Crystal  Space group  Theory  Electron density of states mass [m_e]  Effective density of conduction states at 300 K [per cm³]  Distance to the next conduction band of its spin [eV]  Hole mass [m_e]  Hole density of states mass [m_e]  Effective density of valence states at 300 K [per cm³]
monoclinic LaNpS<sub>4</sub>Tl<sub>2</sub>  P2/m, monoclinic  r2SCAN+rVV10  4.5  2.4e+20  0.01  1.4  2.0  6.8e+19